When a tellurium atom occupying a selenium lattice site (Te(Se)) in tetragonal Mg4P2Se (space group P4/mmm) (1-in-4 replacement) is calculated with GGA-PBEsol, the density of states within about 0.4 eV of the Fermi level is 0.404 states/eV per atom. We ran GGA-PBEsol on trigonal Sn2Si4C5Ge (space group P3m1) and found that its formation energy is 0.39 eV/atom. We ran GGA-PBEsol on a neutral selenium monovacancy (V(Se)) in a sheet of GaSe (supercell of 32 atoms) (remark: doubtful) and found that its electron affinity is 3.99 eV. When a (11-20) film of ordered Ga0.5Al0.5N (roughly 8 Å in thickness, outermost Al sites occupied by Y) is calculated with GGA-PBEsol, the theoretical band gap is 1.74 eV.